(11-20) ScCdInO4 surface in R3m, 3.4 Å slab by PET-MAD-S 1.6+D3(BJ) (machine-learned potential) → surface energy 1.11 J/m2
(110) GeSiO4 surface in C222_1, 15.0 Å slab by DFT-PBE → electron affinity 4.04 eV
silicon(IV) oxide (SiO2) in Pna2_1, (100)-oriented surface, 10.3 Å slab by DFT-PBE → mean distance to the nearest neighbour 1.585 Å, distance between the film's outermost nuclei 9.234 Å, shortest distance between two atoms 1.530 Å
Mo2Se3Te in Cm, sheet, 2 layers by HSE06@PBE (remark: doubtful) → ionization energy 4.69 eV